H abstraction from adsorbed Ru(acac)2(CO)2, giving Ru(CH3C(O)CHC(CH2)O)(acac)(CO)2* and H*, on ruthenium(10-15) bearing a CH3 precoverage of 4.1 nm⁻², 1.69 nm² cell, acac: acetylacetonate; harmonic transition-state theory on rev-vdW-DF2 (remark: this method missed its lab check on clean surfaces' barriers; any barrier to entering the layer is left out; may be too fast, as any rise to the separated fragments isn't counted); log10 of the unblocked reaction probability per gas-surface encounter at 300 °C (no blocking by the layer): 0.0
reaction MoH2(EtCp)2* → MoH2(EtCp)* + (EtCp)* on Mo(110) precovered with 9.1 CO per nm², surface cell area 1.75 nm²; harmonic transition-state theory on optB88-vdW//rev-vdW-DF2 (remark: the same calculation in rev-vdW-DF2 missed its lab check on clean surfaces' barriers; the barrier may be far too high, as the path may not begin at the reactant's lowest pose; the barrier may be far too high, as the top wasn't joined to the reactant; no saddle, as the path falls straight to the products; may be too fast, as any rise to the separated fragments isn't counted); log10 of the unblocked reaction probability per gas-surface encounter at 300 °C (no blocking by the layer): 0.0